Computed values

Within r2SCAN+rVV10, the band of the scissor of SiH2 bonded to I and O (one mode per cell) at the reacting site before the step O-SiH2I* + H2O → O-SiH2(OH)* + HI (earlier: SiH2I2 binds at O-H and loses I as HI) on Q³ α-cristobalite SiO₂(101) surface (4.9 SiOH nm⁻²) (slab model with a cell area of 1.6 nm²) (remark: not checked against measurements) is found to have an infrared band strength per cell for out-of-plane polarisation of 8.3 km/mol.